DFT results

When Al$_6$PAs$_5$ (R3) is calculated with r²SCAN, the Debye temperature derived from elastic moduli is 420.9 K.